First-principles data

Ru(0001) with a (2×2) overlayer of 0.25 ML O in hcp hollow sites, reaction Ru(EtCp)2 → C14H17Ru* + H* (by C-H scission, on the surface's metal atoms; Ru(EtCp)2 = bis(ethylcyclopentadienyl)ruthenium) at a full inhibitor layer of aniline (bound by aniline → C6H6N* + ½ H2; 4.0 per nm²), supercell area of 1.76 nm² by r2SCAN+rVV10 -> reacting C-H distance at the transition state 1.50 Å, reacting H-Ru distance at the transition state 2.11 Å, reacting C-Ru distance at the transition state 2.44 Å